Computed values

| Formula | Symmetry | Case | Theory | Heat of formation [eV atom⁻¹] |
|---|---|---|---|---|
| BaTh2Cu6 | P6/mmm | - | r²SCAN | -0.12 |
| Ac1 La1 Th10 | No. 156 | no spin | r2SCAN+rVV10 | 0.02 |